HISS + one-dimensional multiphonon theory with HSE06 coupling predicts that nickel replacing indium in bixbyite indium sesquioxide (on In bonded to 6 O at 2.18 Å on average, magnetization 0 μB per cell at charge +1 and 1 μB per cell at charge 0) (remark: a lower electronic state was found; the host also self-traps holes; other routes probably dominate; such values missed their lab check badly, and real capture can be far faster) has a direct multiphonon-emission cross section for valence-band hole capture at room temperature, q = 0 of 2.8e-16 cm².
r2SCAN + one-dimensional multiphonon theory with HSE06 coupling predicts that phosphorus replacing oxygen in monoclinic hafnium dioxide (3-coordinate O site, mean O–Hf bond length 2.08 Å, spin-only moments 0 μB (charge +5) and 1 μB (charge +4), charge +4 in a higher-lying local minimum) (remark: it has rearranged away from the named sites; one charge is never the lowest (negative U); other routes probably dominate; such values missed their lab check badly, and real capture can be far faster) has a direct nonradiative multiphonon electron capture cross section at room temperature, initial charge state +5 of 4.6e-17 cm².
DD-r2SCAN + one-dimensional multiphonon theory with HSE06 coupling predicts that silver replacing zinc in ZnO (zinc monoxide) (total magnetization (μB): 1 for q = 0, 0 for q = -1) (remark: from an extrapolated curve; near or past the s-wave limit, so it only shows fast capture; depends on where the coupling is taken; such values missed their lab check badly, and real capture can be far faster) has a direct multiphonon-emission cross section for valence-band hole capture at room temperature, q = -1 of 1.9e-15 cm².
DD-r2SCAN + one-dimensional multiphonon theory with HSE06 coupling gives iron replacing aluminum in α-aluminium oxide [R-3c] (total magnetization (μB): 3 for q = +2, 2 for q = +1) (remark: such values missed their lab check badly, and real capture can be far faster) a direct multiphonon-emission cross section for valence-band hole capture at room temperature, q = +1 of 5.9e-20 cm².
r2SCAN + one-dimensional multiphonon theory with HSE06 coupling gives the vacancy-gallium pair (V_O–Ga_Zn) in InGaZnO4 (indium gallium zinc oxide) [P2/m] (ordered-cation cell, O site, neighbours 2 Ga + 2 Zn, d_avg = 1.99 Å, M = 1 μB (q = +2), M = 0 μB (q = +1), metastable at q = +2) (remark: one charge is never the lowest (negative U); the pair isn't bound at some charges; from an extrapolated curve; near or past the s-wave limit, so it only shows fast capture; such values missed their lab check badly, and real capture can be far faster) a direct nonradiative multiphonon electron capture cross section at room temperature, initial charge state +2 of 6.7e-12 cm².
r2SCAN + one-dimensional multiphonon theory with HSE06 coupling predicts that Rh on Si's site in zinc-blende SiGe [F-43m] (an ordered alloy, net spin 0 μB at charge +1 and 1 μB at charge 0) (remark: the same atoms are lower as another defect; the carrier changes its orbital on the way; from an extrapolated curve; other routes probably dominate; such values missed their lab check badly, and real capture can be far faster) has a direct nonradiative multiphonon electron capture cross section at room temperature, initial charge state +1 of 4.4e-18 cm² and a direct multiphonon-emission cross section for valence-band hole capture at room temperature, q = 0 of 3.6e-16 cm².
r2SCAN + one-dimensional multiphonon theory with HSE06 coupling gives boron replacing silicon in β-trisilicon tetranitride (total magnetization (μB): 1 for q = 0, 0 for q = -1) (remark: from an extrapolated curve; near or past the s-wave limit, so it only shows fast capture; such values missed their lab check badly, and real capture can be far faster) a direct multiphonon-emission cross section for valence-band hole capture at room temperature, q = -1 of 1.2e-13 cm².
HSE06 + one-dimensional multiphonon theory gives the chlorine-antimony pair (Cl_i–Sb_Si) in Si (elemental silicon) (total magnetization (μB): 0 for q = +2, 1 for q = +1) (remark: one charge is never the lowest (negative U); the pair isn't bound at some charges; from an extrapolated curve; such values missed their lab check badly, and real capture can be far faster) a direct multiphonon-emission cross section for valence-band hole capture at room temperature, q = +1 of 2.1e-18 cm², a direct multiphonon-emission cross section for valence-band hole capture at 150 K, q = +1 of 1e-19 cm², a direct multiphonon-emission cross section for valence-band hole capture at 450 K, q = +1 of 7.8e-18 cm², a direct multiphonon hole capture coefficient at room temperature for the defect in charge state +1 of 3.3e-11 cm³/s and an activation energy of the hole capture cross section near 300 K for charge state +1 of 0.10 eV.
HSE06 + one-dimensional multiphonon theory gives gallium on the nitrogen site in GaN (gallium mononitride) (total magnetization (μB): 3 for q = +1, 2 for q = 0) (remark: from an extrapolated curve; other routes probably dominate; such values missed their lab check badly, and real capture can be far faster) a direct nonradiative multiphonon electron capture cross section at room temperature, initial charge state +1 of 2.2e-17 cm², a direct nonradiative multiphonon electron capture cross section at T = 150 K, initial charge state +1 of 2.5e-17 cm², a direct nonradiative multiphonon electron capture cross section at T = 450 K, initial charge state +1 of 2.4e-17 cm², a direct multiphonon rate coefficient for electron capture at room temperature into the defect with initial charge q = +1 of 5.8e-10 cm³/s and a thermal activation energy of σn near 300 K, electron capture at q = +1 of 0.00 eV.
DD-r2SCAN + one-dimensional multiphonon theory with HSE06 coupling gives boron replacing aluminum in AlN (aluminium nitride) (total magnetization (μB): 1 for q = +1, 0 for q = 0) (remark: from an extrapolated curve; such values missed their lab check badly, and real capture can be far faster) a direct multiphonon-emission cross section for valence-band hole capture at room temperature, q = 0 of 1e-16 cm².
HISS + one-dimensional multiphonon theory with HSE06 coupling gives platinum replacing hafnium in HfZrO4 (hafnium zirconate) [Pc] (total magnetic moment 0 μB for q = -2 and 1 μB for q = -3, metastable configuration at q = -3) (remark: one charge is never the lowest (negative U); such values missed their lab check badly, and real capture can be far faster) a direct nonradiative multiphonon electron capture cross section at room temperature, initial charge state -2 of 3.5e-19 cm².
DD-r2SCAN + one-dimensional multiphonon theory with HSE06 coupling predicts that Hf on C's site in C [Fd-3m] (net spin 1 μB at charge +1 and 0 μB at charge 0) (remark: from an extrapolated curve; such values missed their lab check badly, and real capture can be far faster) has a direct multiphonon-emission cross section for valence-band hole capture at room temperature, q = 0 of 9.7e-16 cm².
HISS + one-dimensional multiphonon theory with HSE06 coupling gives fluorine replacing oxygen in low quartz (silicon(IV) oxide) (total magnetic moment 1 μB for q = 0 and 0 μB for q = -1, metastable configuration at q = -1) (remark: one charge is never the lowest (negative U); near or past the s-wave limit, so it only shows fast capture; such values missed their lab check badly, and real capture can be far faster) a direct nonradiative multiphonon electron capture cross section at room temperature, initial charge state 0 of 5.8e-14 cm².
HISS + one-dimensional multiphonon theory with HSE06 coupling predicts that vanadium replacing silicon in 4H-carborundum (Si_k site, net magnetic moment 0 μB when the charge is +1 and 1 μB when it is 0) (remark: such values missed their lab check badly, and real capture can be far faster) has a direct multiphonon-emission cross section for valence-band hole capture at room temperature, q = 0 of 3.5e-18 cm².
HSE06 + one-dimensional multiphonon theory predicts that a substitutional platinum impurity in Ge (germanium) (total magnetization (μB): 1 for q = +1, 0 for q = 0) (remark: the spin is unsure; such values missed their lab check badly, and real capture can be far faster) has a direct multiphonon-emission cross section for valence-band hole capture at room temperature, q = 0 of 3.5e-14 cm², a direct multiphonon-emission cross section for valence-band hole capture at 150 K, q = 0 of 5.6e-14 cm², a direct multiphonon-emission cross section for valence-band hole capture at 450 K, q = 0 of 2.5e-14 cm², a direct multiphonon hole capture coefficient at room temperature for the defect in charge state 0 of 6.6e-07 cm³/s and an activation energy of the hole capture cross section near 300 K for charge state 0 of -0.02 eV.
HSE06 + one-dimensional multiphonon theory gives interstitial H in Si2N2O [Cmc21] (net spin 0 μB at charge +1 and 1 μB at charge 0) (remark: a lower electronic state was found; one charge is never the lowest (negative U); the carrier changes its orbital on the way; one vibration describes it poorly; from an extrapolated curve; other routes probably dominate; such values missed their lab check badly, and real capture can be far faster) a direct nonradiative multiphonon electron capture cross section at room temperature, initial charge state +1 of 2.6e-15 cm², a direct nonradiative multiphonon electron capture cross section at T = 150 K, initial charge state +1 of 5.2e-15 cm², a direct nonradiative multiphonon electron capture cross section at T = 450 K, initial charge state +1 of 1.8e-15 cm², a direct multiphonon rate coefficient for electron capture at room temperature into the defect with initial charge q = +1 of 4.5e-08 cm³/s and a thermal activation energy of σn near 300 K, electron capture at q = +1 of -0.03 eV.